Computed values

- TaInSe2 (space group P-6m2, #187), on the lattice of TaInS2: DFT (PBEsol) electronic DOS in a window of about ±0.2 eV centered on the Fermi energy 0.286 states/eV per atom, average Fermi velocity 3.808 10⁵ m/s
- PdPtSi2 (space group P21/m, #11): PET-OMat-S (machine-learned potential) lowest zone-center optical phonon frequency (negative if imaginary) 44.27 cm-1